DFT results

## PtCo (Pmma)
PBEsol+DMFT results
remark: not the ground state
largest screened d-shell local moment in the paramagnetic phase: 1.388 μ_B
instantaneous d-shell moment (maximum over sites): 1.846 μ_B
quasiparticle mass enhancement: 2.971